First-principles data

With r²SCAN+D3(BJ), we obtain for monoclinic AgPO₂ (Pm) a conduction-band effective mass of 0.68 m0.